Computed values

With GGA-PBEsol, we obtain for monoclinic CN4Zr5 (C2/m) an E_form of -1.8 eV/atom.
Calculations on a neutral nitrogen vacancy (next to 1 Hf, 3 Ti and 2 Zr) in tetragonal hafnium zirconium titanium nitride HfZrTi2N4 (I-4m2) (32-atom cell, from the pure elements) with GGA-PBE yield a defect formation enthalpy ΔHf of 2.8 eV.
Experiment gives Na3Sb (P63/mmc) an ionisation energy of 3.1 eV (film, effective photoemission threshold of photocathode). With r²SCAN, we obtain for the (0001) hexagonal Na3Sb surface (P6_3/mmc) (4.8 Å film) an ionization potential (IP) of 2.8 eV.
Calculations on the (001) eta-AuSn4 surface (Ccce) (6.5 Å film) with GGA-PBE yield a WF of 4.1 eV.
With optB86b-vdW, we obtain for the (100) monoclinic tungsten molybdenum indium arsenide WMoIn2As2 surface (C2/m) (9.3 Å film) a WF of 4.2 eV.
With GGA-PBEsol, we obtain for monoclinic AlAs4GaIn3P (Cm) a V/N of 25 Å³/atom.
Calculations on a freestanding sheet of monoclinic ordered W0.25Mo0.75S2 (Pm) (1 layer) with HSE06@PBE yield a theoretical band gap Eg of 2.4 eV.
With GGA-PBE, we obtain for the (100) tetragonal lanthanum bismuth antimonide La4BiSb surface (I4mm) (4.7 Å film) a mean NN distance of 3.248 angstrom, a slab thickness between the outermost nuclei of 3.065 angstrom and a shortest interatomic distance d_min of 3.201 angstrom.